According to B2GP-PLYP-D3(BJ)//ωB97X-D3(BJ), the gas-phase ion-pair formation e⁻ + SnEt3 → SnEt2⁻ + C2H5⁺ + e⁻ (remark: not checked against measurements) has a thermochemical threshold at 0 K of 8.76 eV. According to PBE0-D3(BJ)//ωB97X-D3(BJ), gas-phase dissociative attachment (e + CH3CF2 → CH3⁻ + CF2) (parent molecule: 1,1-difluoroethyl radical) (remark: not checked against measurements) has a thermochemical threshold at 0 K of 2.88 eV. According to CCSD(T)//ωB97X-D3(BJ), gas-phase dissociative attachment (e + AcOH → CH3⁻ + HOCO) (parent molecule: acetic acid) (remark: not checked against measurements) has a thermochemical threshold at 0 K of 3.99 eV. According to ωB97M-V//ωB97X-D3(BJ), gas-phase Fe(CO)(NO)2⁺ production via e⁻ + Fe(CO)2(NO)2 → Fe(CO)(NO)2⁺ + CO + 2e⁻ (remark: not checked against measurements; spin-contaminated) has a thermochemical threshold at 0 K of 8.57 eV. According to B2GP-PLYP-D3(BJ)//ωB97X-D3(BJ), the gas-phase dissociative electron attachment e⁻ + Zr(CF3)(OMe)3 → Zr(CF3)(OMe)2 + OCH3⁻ (remark: not checked against measurements) has a thermochemical threshold at 0 K of 3.55 eV. According to PBE0-D3(BJ)//ωB97X-D3(BJ), the gas-phase dissociative ionization e⁻ + Co(CO)(NO)(SMe2) → Co(CO)(NO)⁺ + Me2S + 2 e⁻ (remark: not checked against measurements) has a thermochemical threshold at 0 K of 8.71 eV. At the B2GP-PLYP-D3(BJ)//ωB97X-D3(BJ) level, the gas-phase ion-pair formation e⁻ + SiH2(iPr) → SiH2⁻ + iPr⁺ + e⁻ (remark: not checked against measurements) shows a thermochemical threshold at 0 K of 8.77 eV. According to CCSD(T)//ωB97X-D3(BJ), the gas-phase dissociative electron attachment e⁻ + OEt → HCHO + CH3⁻ (parent molecule: ethoxyl radical) (remark: not checked against measurements; a structure keeps a stray imaginary mode) has a thermochemical threshold at 0 K of 0.41 eV.